First-principles data

- InAu2 (Cmc2_1), (100) facet, film 8.8 angstroms in thickness: PBEsol (remark: doubtful: the cells may differ in a second way, such as a distortion that only some of them made, so their differences needn't come from the stated change) average distance from each atom to its closest neighbor 2.820 Å, film thickness measured between the outermost atomic centers 7.157 Å, separation of the closest pair of atoms 2.817 Å
- AgKCsSb (Ama2), (110) facet, film 7.7 angstroms in thickness: r2SCAN average distance from each atom to its closest neighbor 3.107 Å, film thickness measured between the outermost atomic centers 6.790 Å, separation of the closest pair of atoms 2.644 Å
- SiTe (Cmc2_1), ultrathin sheet, 2 ML: HSE06+D3 average distance from each atom to its closest neighbor 2.445 Å, thickness d from the bottommost to the topmost atom 11.98 Å, mean interlayer d-spacing 7.535 Å
- Nb2Ta, thin film exposing the (001) face, thickness ≈ 10 Å, Hf substituted for the outermost Nb: PBEsol average distance from each atom to its closest neighbor 2.834 Å, thickness d from the bottommost to the topmost atom 8.269 Å, dNN between a substituted site and the rest of the film 2.860 Å
- Pd8W (I4/mmm), (110) facet, film 11.6 angstroms in thickness: r2SCAN average distance from each atom to its closest neighbor 2.679 Å, film thickness measured between the outermost atomic centers 9.656 Å, separation of the closest pair of atoms 2.652 Å
- HgCu2GeS2Se2 (Fmm2), (110) facet, film 14.0 angstroms in thickness: r2SCAN average distance from each atom to its closest neighbor 2.332 Å, film thickness measured between the outermost atomic centers 13.70 Å, separation of the closest pair of atoms 2.207 Å
- CuCsAs (C2/m), (010) facet, film 4.1 angstroms in thickness: r2SCAN average distance from each atom to its closest neighbor 2.754 Å, film thickness measured between the outermost atomic centers 2.920 Å, separation of the closest pair of atoms 2.327 Å
- Bi2SnAu2 (P2_1/m), (010) facet, film 4.3 angstroms in thickness: r2SCAN average distance from each atom to its closest neighbor 2.807 Å, film thickness measured between the outermost atomic centers 3.057 Å, separation of the closest pair of atoms 2.803 Å